1. K$_{2}$MnSe$_{3}$ (space group C2/c): r²SCAN+rVV10 average volume per atom 28.2 Å³ per atom